DFT results

HSE06 hybrid DFT predicts that RaNiCl6 (R-3m) has a calculated direct band gap of 1.362 eV and a hole eff. mass (directional harmonic avg.) of 1.649 mₑ.
DFT (PBEsol) predicts that Ga2YbP2 (P-3m1, no. 164) has a wavenumber of the lowest-lying optical phonon at the Brillouin zone centre (negative if imaginary) of 93.86 cm⁻¹.
HSE06 hybrid DFT predicts that Li2CdSiTe4 (I-42m) (-1.5% uniaxial strain along [001]) has an average lateral strain of 0.449 %.
DFT (PBEsol) gives Ba2NiGe2O7 (P-421m) a V/N of 16 Å3/atom.
HSE06 hybrid DFT gives La4Ru4AlGa (C2) (+2.4% biaxial strain in the (100) plane, other dimensions held) a DOS near EF (about ±0.2 eV) of 0.302 states/eV per atom, an energy relative to the unstrained structure of 14.01 meV per atom and a mean in-plane stress σ∥ (positive = tensile) of 4.024 GPa.
r2SCAN meta-GGA gives ordered VZr0.5Ti0.5Si2 (Pm, no. 6) a heat of formation of -0.6 eV/atom.
DFT (PBEsol) predicts that CuPd2Mo (I4/mmm, no. 139) has a DOS near EF (about ±0.2 eV) of 0.785 states/eV per atom and an average Fermi velocity of 2.986 10⁵ m/s.
BEEF-vdW predicts that NdSb2O4Cl (P4/mmm) has a heat of formation of -2.0 eV/atom.
r2SCAN meta-GGA gives AlGa4InN6 (P3, no. 143) (ε_[0001] = -1.5%, uniaxial) a V/N of 12 Å3/atom.
HSE06 hybrid DFT predicts that Al5N3PAs (R3m, no. 160) (at 10 GPa) has a DOS near EF (about ±0.2 eV) of 0.100 states/eV per atom.
PBEsol+DMFT gives Cu6TiY2 (P6/mmm, no. 191) a max. long-lived d moment (PM state) of 0.499 μB, an instantaneous d-shell moment (maximum over sites) of 1.728 μB and a m*/m_band of 1.174.
HSE06 hybrid DFT gives GaCuTeS (Cc, no. 9) (biaxially strained by +2% in the (001) plane, cell otherwise fixed) a calculated direct band gap of 1.525 eV and a mean in-plane stress σ∥ (positive = tensile) of 2.445 GPa.
DFT (PBEsol) gives GaAuSc (P-62m, no. 189) a V/N of 18 Å3/atom.
HSE06 hybrid DFT predicts that Hf2PbSrO6 (Imm2, no. 44) ((100) in-plane biaxial strain of -0.75%) has a lattice parameter a of 5.816 angstrom, a b of 8.060 angstrom, a cell length c of 5.770 angstrom, a density of 9.182 g cm⁻³, a mean NN distance of 2.156 angstrom and a shortest center-to-vertex distance in the O coordination polyhedron of 2.054 angstrom.
DFT (PBEsol) gives Nb7Ru (Im-3m) a heat of formation of -0.1 eV/atom.
RPA@r²SCAN predicts that K2ScH5 (P4/mmm) has a heat of formation of -0.3 eV/atom.
HSE06 hybrid DFT predicts that monoclinic Cu2SiS3 (Cc, no. 9) ((001) in-plane biaxial strain of +3%) has a maximum first-shell Cu–neighbour separation r_max of 2.478 angstrom and a strain perpendicular to the (001) plane of -1.621 %.
DFT-LDA gives ordered Hg0.5Zn0.5Te (P63mc, no. 186) (remark: doubtful: the gap is so narrow that the bands may be crossed or inverted) a calculated direct band gap of 0.066 eV.
r2SCAN meta-GGA gives PbRhF6 (R-3) a density of 5.847 g cm⁻³, a mean NN distance of 1.989 angstrom, a lattice parameter a of 5.251 angstrom, a cell length c of 15.13 angstrom and an average nearest-neighbor distance at the 6-coordinate Pb site of 2.451 angstrom.
HSE06 hybrid DFT gives PbRb2Cl4 (C2/m, no. 12) (remark: doubtful: it relaxed to a cell whose proportions differ from the given one's by over 8%) a calculated direct band gap of 4.470 eV.
LAK gives TaCrSr2O6 (I4/m, no. 87) (remark: not the ground state) a magnetization M of 0.3 μB per atom.
r2SCAN meta-GGA gives GaScRbF7 (Imma, no. 74) a density of 4.123 g cm⁻³, a mean NN distance of 2.060 angstrom, a lattice parameter a of 6.368 angstrom, a b of 7.906 angstrom and a cell length c of 10.66 angstrom.
HSE06 hybrid DFT gives FrHgCu2S2 (C2/m) (remark: doubtful: it includes the strain energy of another functional's geometry) a heat of formation of -0.4 eV/atom.
r2SCAN meta-GGA gives Fe5Ge2 (Ibam, no. 72) ((001) in-plane biaxial strain of +1%) (remark: doubtful: it relaxed to a cell whose proportions differ from the given one's by over 8%) a V/N of 13 Å3/atom.